When a Sn2Pb2SeTe3(100) slab (space group C2/m, #12) (14.5 Å thick film) is calculated with hybrid DFT (HSE06) (remark: doubtful: it includes the strain energy of another functional's geometry), the surface energy γ is 0.29 J/m^2.
We ran DFT (r2SCAN) on an AgSb3(11-20) slab (space group R-3m, #166) (12.6 Å thick film) (remark: doubtful: the cell's symmetry or starting geometry may have kept it from a lower structure) and found that its surface energy γ is 0.46 J/m^2.
When the (010) surface of Ca2MgS3 (space group Immm) (13.8 Å film) is calculated with DFT (LDA) (remark: doubtful: it includes the strain energy of another functional's geometry), the surface energy γ is 0.55 J/m^2.
We ran DFT (r2SCAN) on an AuScBaTe3(110) slab (space group Cmcm, #63) (12.5 Å thick film) (remark: doubtful: it includes the strain energy of another functional's geometry) and found that its surface energy γ is 0.35 J/m^2.
When the (10-10) surface of CaBi (space group P63/mmc) (12.6 Å film) is calculated with MACE-MPA-0 (machine-learned potential), the surface energy γ is 0.49 J/m^2.
We ran HISS on an YLa2Mg(100) slab (space group I-4m2, #119) (12.3 Å thick film) (remark: doubtful: it includes the strain energy of another functional's geometry) and found that its surface energy γ is 0.76 J/m^2.
When a SrSeO3(100) slab (space group P21/m, #11) (12.6 Å thick film) is calculated with DFT (r2SCAN), the surface energy γ is 0.67 J/m^2.
We ran r2SCAN+SOC on a NbTi2Sb(110) slab (space group P4/mmm, #123) (12.2 Å thick film) and found that its surface energy γ is 1.43 J/m^2.
When a TaAgO3(100) slab (space group P4/mbm, #127) (5.5 Å thick film) is calculated with DFT (LDA) (remark: doubtful: it includes the strain energy of another functional's geometry), the surface energy γ is 1.16 J/m^2.
We ran rMS-RPBEl on a TiB(100) slab (space group Cmcm, #63) (4.9 Å thick film) (remark: doubtful: it includes the strain energy of another functional's geometry) and found that its surface energy γ is 3.32 J/m^2.
When a Sr5BaO6(010) slab (space group C2/m, #12) (11.0 Å thick film) is calculated with SevenNet-l3i5 (machine-learned potential), the surface energy γ is 1.14 J/m^2.
When the (110) surface of Cs2GeBr6 (space group Fm-3m) (15.1 Å film) is calculated with HSE03 (remark: doubtful: it includes the strain energy of another functional's geometry), the surface energy γ is 0.08 J/m^2.